Calculated properties

[HISS+SOC] ZrSnS3Se (#31): theoretical minimum vertical band gap = 1.806 eV